According to transition-state theory on RPBE//r2SCAN+rVV10, the reaction N-H* + MoO2Cl2 → N-MoO2Cl* + HCl (first ligand exchange) on Si(100)-(2×1) with each dimer carrying NH2 on one atom and H on the other, NH2 always on the same side of the row (surface supercell of 1.18 nm²) (remark: r2SCAN+rVV10 missed its lab check on barriers; the products lie above the transition state) has a log10 of the reaction rate per free site in s⁻¹ from the gas at 1 Torr and 300 °C of -6.7 and a log10 of the reaction rate per free site in s⁻¹ from the gas at 1 Torr and 400 °C of -5.8.